DFT results

We ran HSE06 hybrid DFT on Ni4AgSb (C2/m) and found that its formation energy from the elements is 0.1 eV/atom.
We ran DFT-LDA on stannite SnHgCu2Te4 and found that its formation energy from the elements is -0.1 eV/atom.
When NbMo2CN2 (Amm2) is calculated with HSE06 hybrid DFT (remark: doubtful: it includes the strain energy of another functional's geometry), the formation energy from the elements is -0.6 eV/atom.
When ordered Ti0.75Zr0.25Ru (Pmmm) is calculated with PET-MAD-S 1.6 (machine-learned potential), the formation energy from the elements is -0.8 eV/atom.
When AgSr6N (C2/m) is calculated with DFT-LDA, the formation energy from the elements is -0.4 eV/atom.
We ran r2SCAN+D4 on ordered Al0.25Ga0.75O (C2) and found that its formation energy from the elements is -2.0 eV/atom.
When LaNi4Ga (Cmmm) is calculated with HSE06 hybrid DFT, the formation energy from the elements is -0.4 eV/atom.
When TiMg (P-6m2) is calculated with optB88-vdW, the formation energy from the elements is 0.1 eV/atom.
We ran DFT-LDA on CuCsCl2 (P4/nmm) and found that its formation energy from the elements is -1.4 eV/atom.
When In3GaP3Sb (Pmm2) is calculated with DFT-LDA, the formation energy from the elements is -0.2 eV/atom.
We ran DFT-LDA on Nb2Ta2Zr (C2/m) and found that its formation energy from the elements is 0.1 eV/atom.
When ordered Hf0.5Zr0.5MoSi (I4mm) is calculated with DFT (PBEsol), the formation energy from the elements is -0.7 eV/atom.